In on Mo's site in free-standing monolayer 2H-MoS2; HSE06 (remark: such values missed their lab check); transition level above valence band (-1/-2): 2.30 eV; transition level below conduction band (-1/-2): -0.08 eV; transition level relative to the vacuum level (-1/-2): -4.08 eV
P63mc GaN containing 1.2×10²¹ cm⁻³ of S_N substitutional defects (2.78% of N sites), periodic neutral impurities, r2SCAN lattice of the undoped host, spin-orbit coupling neglected; TASK on r2SCAN geometries (remark: the same calculation in HSE06 missed its lab check); calculated change in the band gap on doping (between the host-like band edges): 0.000 eV
hexagonal molybdenum monocarbide [P-6m2, #187], glide on (01-10) with slip vector 1/3[2-1-10]; PBEsol on r2SCAN geometries (remark: not checked against measurements); unstable stacking fault energy (relaxed only along the normal): 4135 mJ/m²
non-crystalline SiO$_{2}$ with 4.1 surface OH groups per square nanometer, reaction OH* + tBuCOOH → O2CtBu* + H2O (tBuCOOH = pivalic acid), A = 1.45 nm² per cell; ωB97M-V//r2SCAN+rVV10 (remark: r2SCAN+rVV10 missed its lab check on barriers; one patch of a glass that a learned potential made; the saddle covers only part of the step; the slab has a lower form); activation barrier (from the adsorbed state): 1.22 eV; transition-state energy (relative to the separated reactants): -0.08 eV
polar orthorhombic Hf$_{0.5}$Zr$_{0.5}$O$_{2}$ (space group 29) with a cation-site Ge fraction of 6.25%, film orientation (001), -3% biaxial strain, single quasi-random Hf$_{15}$Zr$_{15}$Ge$_{2}$O$_{64}$ supercell, lowest unconstrained path located for switching 32 formula units; LDA (remark: not checked against measurements); switching barrier: 14.2 meV per formula unit
tetragonal LaCo$_{2}$B$_{2}$ [I4/mmm, #139], r2SCAN-relaxed structure; r2SCAN + spin-orbit coupling + Boltzmann transport with a constant mean free path (remark: the same calculation in r2SCAN missed its lab check); apparent carrier density from the size of the mean Hall coefficient at 295 K: 2.89 ×10²² cm⁻³; Hall mobility at 295 K per nm of mean free path: 1.46 cm²/(V s)
two-atom system of uncharged H and Ru in free space, lowest state found, referenced to the free atoms; scalar-relativistic PBE0 (remark: not checked against measurements); interaction energy (0.25 Å apart): 581.1 eV; interaction energy (0.3 Å apart): 401.2 eV; interaction energy (0.35 Å apart): 284.8 eV; interaction energy (0.4 Å apart): 204.6 eV; interaction energy (0.45 Å apart): 148.2 eV; interaction energy (0.5 Å apart): 108.0 eV
bare W(100), one impact of a neutral 15 eV He atom, incident along the normal, on a line that passes 0.81 Å from W at the top and 1.67 Å from W 1.5 Å below the top, slab at 0 K, at the moment of the greatest force on the projectile; PBEsol on r2SCAN geometries (remark: not checked against measurements; one trajectory, not a mean); potential energy (relative to the slab at rest and the projectile far away): 8.94 eV